transition-state theory on optB88-vdW//r²SCAN+rVV10 (no better than guessing on published processes) run on bare NiSi(010), in the setting Pnma, whose b is the shortest axis versus amorphous SiO2 with 4.1 OH per nm², initial uptake of bis(cyclopentadienyl)ruthenium with no inhibitor, at 10 Pa precursor (remark: r2SCAN+rVV10 missed its lab check on sticking probabilities; first steps on ideal surfaces, not a film's selectivity; one patch of a glass that a learned potential made; the slab has a lower form; this approach missed its lab check on selectivity; uptake on NiSi(010) may be too high) finished: log₁₀(r(NiSi(010))/r(SiO₂)), T = 150 °C = 14.4, log₁₀(r(NiSi(010))/r(SiO₂)), T = 250 °C = 11.6, log₁₀(r(NiSi(010))/r(SiO₂)), T = 350 °C = 9.4